First-principles data

Q: What does DFT-PBEsol give for Ti2Na2RbCsO6 [No. 38]?
A: The effective mass of electrons is 1.53 m_e.

Q: What does SCAN give for Al3InP3As [No. 25] (remark: doubtful: it includes the strain energy of another functional's geometry)?
A: The ΔEf is -0.6 eV/atom.